Calculated properties

Calculations on monoclinic Fe4B3 (No. 15) with PBE yield an average DOS within approximately ±0.4 eV of the Fermi level of 0.599 states/eV per atom, a spin polarization P close to the Fermi level of -30.71 % and a maximum spin magnetic moment on a single atom of 1.885 μ_B.
Calculations on trigonal Cr2Nb2C3Si (No. 156) with r2SCAN yield an average DOS within approximately ±0.4 eV of the Fermi level of 0.483 states/eV per atom, a spin polarization P close to the Fermi level of 29.73 % and a maximum spin magnetic moment on a single atom of 2.141 μ_B.
With PBEsol, we obtain for monoclinic Sn4GeSi7 (No. 8) (+2% uniaxial strain along [010], other dimensions held) an average DOS within approximately ±0.4 eV of the Fermi level of 0.141 states/eV per atom, a strain energy per atom of 2.729 meV atom⁻¹ and a tension-positive uniaxial stress of 1.941 GPa.
Calculations on orthorhombic Ru4IrCu3Al6 (No. 38) (+1% biaxial strain in the (001) plane) with vdW-DF yield an average DOS within approximately ±0.4 eV of the Fermi level of 0.495 states/eV per atom.